KGdZnS3 (Cmcm) by r2SCAN+rVV10 => mean electron mass 1.50 m_e
Ge(SeO3)2 (Pa-3) by r²SCAN => mean electron mass 0.44 m_e